Calculated properties

According to MACE-MPA-0 (machine-learned potential), Cu3AsS3Se [Cm] (-0.75% biaxial strain in the (010) plane) has a total energy per atom referenced to zero strain of 0.689 meV per atom and an average in-plane normal stress (+ tensile, − compressive) of -0.762 GPa.
At the PET-OMat-S (machine-learned potential) level, orthorhombic MgSiN2 [Pna21] (+0.8% uniaxial strain along [001]) shows a total energy per atom referenced to zero strain of 0.585 meV per atom and a σ_uniaxial (tensile > 0) of 2.210 GPa.
At the PET-OMat-S (machine-learned potential) level, TaMoRu3Co3 [No. 115] (under +0.75% shear between [100] and [001]) shows a total energy per atom referenced to zero strain of 0.389 meV per atom and a tangential stress of 1.240 GPa.
At the PET-OMat-S (machine-learned potential) level, La2CoSiGe [No. 8] (-2.4% uniaxial deformation along [100], cell otherwise fixed) shows a total energy per atom referenced to zero strain of 4.892 meV per atom and a σ_uniaxial (tensile > 0) of -2.914 GPa.
At the PET-OMAD-S (machine-learned potential) level, YScNb3C4 [No. 8] (+2.4% biaxial strain parallel to (001)) shows a total energy per atom referenced to zero strain of 18.49 meV per atom and an average in-plane normal stress (+ tensile, − compressive) of 8.836 GPa.
At the PBEsol level, 27H-SiC [No. 156] (ε_biax = +1% in the (0001) plane, all other strains zero) (remark: doubtful: two programs disagree under PBEsol) shows a total energy per atom referenced to zero strain of 3.841 meV per atom.
At the MACE-MPA-0 (machine-learned potential) level, LaCo [No. 194] (-0.5% biaxial strain parallel to (0001)) shows a total energy per atom referenced to zero strain of 0.401 meV per atom and an average in-plane normal stress (+ tensile, − compressive) of -0.568 GPa.
At the rev-vdW-DF2 level, Ca2Al2Te5 [No. 164] (-1.6% biaxial strain parallel to (0001)) shows a total energy per atom referenced to zero strain of 3.733 meV per atom and an average in-plane normal stress (+ tensile, − compressive) of -1.150 GPa.
According to r2SCAN, La2Mo4O15 [P21/c] (+1% biaxial strain in the (001) plane) has a total energy per atom referenced to zero strain of 0.791 meV per atom and an average in-plane normal stress (+ tensile, − compressive) of 0.870 GPa.
According to r2SCAN, In3B2As5 [No. 44] (ε_biax = +3% in the (100) plane, all other strains zero) has a total energy per atom referenced to zero strain of 23.00 meV per atom and an average in-plane normal stress (+ tensile, − compressive) of 5.376 GPa.
At the PET-OMat-S (machine-learned potential) level, ZrTiPd2Si4 [No. 6] (ε_biax = +1.5% in the (001) plane, all other strains zero) shows a total energy per atom referenced to zero strain of 6.905 meV per atom and an average in-plane normal stress (+ tensile, − compressive) of 4.492 GPa.
At the PET-MAD-S 1.6 (machine-learned potential) level, ZnO [No. 156] (uniaxial strain ε = -2.4% along [11-20]) shows a total energy per atom referenced to zero strain of 2.317 meV per atom and a σ_uniaxial (tensile > 0) of -2.703 GPa.
According to PET-OMat-S (machine-learned potential), Co5Cu3 [No. 166] (ε_biax = +2.25% in the (0001) plane, all other strains zero) has a total energy per atom referenced to zero strain of 14.18 meV per atom and an average in-plane normal stress (+ tensile, − compressive) of 8.553 GPa.
At the SevenNet-0 (machine-learned potential) level, wolframite-type NiMoO4 (uniaxial strain ε = +1.6% along [010]) shows a total energy per atom referenced to zero strain of 0.919 meV per atom and a σ_uniaxial (tensile > 0) of 1.693 GPa.
At the r2SCAN level, Y2C3N6 [No. 12] (-2.4% biaxial strain parallel to (001)) shows a total energy per atom referenced to zero strain of 9.061 meV per atom and an average in-plane normal stress (+ tensile, − compressive) of -4.575 GPa.
According to OFR2, RbYbSe2 [No. 166] (-0.5% biaxial strain parallel to (0001)) (remark: 4f levels left out) has a total energy per atom referenced to zero strain of 0.494 meV per atom and an average in-plane normal stress (+ tensile, − compressive) of -0.451 GPa.
At the SevenNet-l3i5 (machine-learned potential) level, Zr3Ni4Ge4 [No. 71] (-2.4% biaxial strain parallel to (001)) shows a total energy per atom referenced to zero strain of 16.44 meV per atom and an average in-plane normal stress (+ tensile, − compressive) of -7.553 GPa.
At the EAM (force field) level, Ag5Cu3 [No. 38] (uniaxial strain ε = +1.6% along [010]) shows a total energy per atom referenced to zero strain of 0.557 meV per atom and a σ_uniaxial (tensile > 0) of 0.674 GPa.
At the r2SCAN+D3(BJ) level, Ti2I5Br [Amm2] (+2% biaxial strain in the (001) plane) shows a total energy per atom referenced to zero strain of 3.301 meV per atom and an average in-plane normal stress (+ tensile, − compressive) of 0.813 GPa.
At the r2SCAN level, LaLuV2O8 [No. 119] (-0.8% biaxial strain parallel to (100)) shows a total energy per atom referenced to zero strain of 2.130 meV per atom and an average in-plane normal stress (+ tensile, − compressive) of -2.640 GPa.
At the PET-OMat-S+D3(BJ) (machine-learned potential) level, RuBi4Br2 [I4/m] (+2% biaxial strain in the (110) plane) (remark: doubtful: the cells may differ in a second way, such as a distortion that only some of them made, so their differences needn't come from the stated change) shows a total energy per atom referenced to zero strain of -0.472 meV per atom and an average in-plane normal stress (+ tensile, − compressive) of -0.111 GPa.
At the SevenNet-l3i5+D3(BJ) (machine-learned potential) level, SrSb4O6Br2 [I4/mmm] (+1.5% biaxial strain in the (001) plane) shows a total energy per atom referenced to zero strain of 3.702 meV per atom and an average in-plane normal stress (+ tensile, − compressive) of 2.214 GPa.
According to PBEsol, a 2D slab of NbSe2Cl2 (εyy = +2%, other strain components zero, y in-plane and ⊥ shortest lattice vector) has a total energy per atom referenced to zero strain of 2.688 meV per atom and a 2D uniaxial stress σ (positive in tension) of 1.198 N/m.
According to SevenNet-0 (machine-learned potential), VMnAl2 [No. 123] (+3% biaxial strain parallel to (001)) has a total energy per atom referenced to zero strain of 4.792 meV per atom and an average in-plane normal stress (+ tensile, − compressive) of 1.067 GPa.